PBEsol+D3 predicts that a freestanding sheet of AgBP2S6 (biaxial strain ε∥ = +1.5%) (remark: doubtful: it relaxed to a cell whose proportions differ from the given one's by over 8%) has a conduction-band effective mass of 0.81 m_0.
GFN1-xTB (tight binding) gives AlB7N8 in No. 35 (ε = -1.5% along [100], all other strain components zero) (remark: doubtful) a conduction-band effective mass of 1.18 m_0.
DFT (PBE) predicts that a freestanding sheet of BiSbS3 has a conduction-band effective mass of 0.15 m_0.
PBE+D3(BJ) gives ordered AlSe0.5S0.5 in No. 187 a conduction-band effective mass of 0.51 m_0.